First-principles data

(010)-oriented CoCuSi₂ surface (Pmc2₁), 5.6 Å film by r2SCAN -> density of states within about 0.2 eV of the Fermi level 0.604 states/eV per atom
(010)-oriented Ca₂GaSn surface (Amm2), 9.1 Å film by PBE -> density of states within about 0.2 eV of the Fermi level 0.456 states/eV per atom
(100)-oriented Ti₄CN surface (Cmmm), 3.5 Å film by PBEsol -> density of states within about 0.2 eV of the Fermi level 0.995 states/eV per atom
RuNiGaAl (P4mm), (110) surface, 4.2 Å film by PBE -> density of states within about 0.2 eV of the Fermi level 0.824 states/eV per atom
InGaSb2 (Cm), (010) surface, 11.4 Å film by PBEsol -> density of states within about 0.2 eV of the Fermi level 0.421 states/eV per atom
(100)-oriented CrNi₃ surface (I4/mmm), 6.9 Å film by PBEsol (remark: not the ground state) -> density of states within about 0.2 eV of the Fermi level 1.272 states/eV per atom, spin polarisation near the Fermi level 21.66 %, largest spin moment on one atom 2.649 μB
(0001)-oriented BaPb₃ surface (R3̄m), 22.9 Å film by PBE -> density of states within about 0.2 eV of the Fermi level 0.492 states/eV per atom
(100)-oriented NaZnSb surface (P4/nmm), 11.0 Å film by LDA (VWN) -> density of states within about 0.2 eV of the Fermi level 0.087 states/eV per atom
(010)-oriented CoNi₂Al₂ surface (Imm2), 7.0 Å film by PBE -> density of states within about 0.2 eV of the Fermi level 1.150 states/eV per atom
Mg2Sn2As3 (R3m), (11-20) surface, 6.1 Å film by r2SCAN -> density of states within about 0.2 eV of the Fermi level 0.247 states/eV per atom
WMoGe₂Si₂ (C2/m) by BLYP -> density of states within about 0.2 eV of the Fermi level 0.177 states/eV per atom
(112̄0)-oriented CoNiAs₂ surface (P3̄m1), 3.6 Å film by PBE -> density of states within about 0.2 eV of the Fermi level 0.488 states/eV per atom
rammelsbergite (NiAs₂), (100) face, 11.8 Å film by PBE -> density of states within about 0.2 eV of the Fermi level 0.326 states/eV per atom
Fe, (111)-cut slab, about 7 Å thick, with Co for the outermost Fe by PBEsol -> density of states within about 0.2 eV of the Fermi level 1.107 states/eV per atom, spin polarisation near the Fermi level -10.84 %, largest spin moment on one atom 2.504 μB
PdSn4 (Ccce) by vdW-DF-cx -> density of states within about 0.2 eV of the Fermi level 0.315 states/eV per atom
(100)-oriented Pt₂GaSb surface (Pmn2₁), 3.8 Å film by WC -> density of states within about 0.2 eV of the Fermi level 0.634 states/eV per atom